Simulation summary

DFT-r2SCAN gives a two-dimensional structure of lead monoselenide (PbSe) (in-plane uniaxial ε = +1%, ⊥ shortest lattice translation, other dimensions kept constant) a CBM depth below vacuum of 3.0 eV.
PET-OMat-S (machine-learned potential) predicts that AlAs6Ga5 (#146) (remark: without LO-TO splitting) has a highest phonon wavenumber at q = 0 (without LO–TO splitting) of 337 cm^-1.
MACE-MPA-0 (machine-learned potential) gives CoPd2Si6 (#71) a bulk modulus K of 144 GPa.
PBE+D3(BJ) gives Cd2MgSTe2 (#44) ((100) plane strained biaxially by +1%) a calculated VBM–CBM gap of 0.8 eV.
DFT-PBE gives rhombohedral lithium nickel dioxide a mean density of states in a window of roughly ±0.2 eV centred on EF of 0.592 states/eV per atom, a Fermi-surface average of vF of 1.638 10⁵ m/s, a spin polarisation in the vicinity of the Fermi level of 100 % and a largest on-site spin moment of 0.789 μ_B.
DFT-PBE gives ordered AlAs0.75P0.25 (#215) a ΔHf of -0.5 eV atom⁻¹.
DFT-PBE predicts that NiAs-type CuSn has a calculated VBM–CBM gap of 0.0 eV.
DFT-PBEsol predicts that ordered Ga0.125Al0.875As (#12) has a shortest Al nearest-neighbour distance of 2.611 Å and a distance from Al to its farthest first-shell neighbor of 2.996 Å.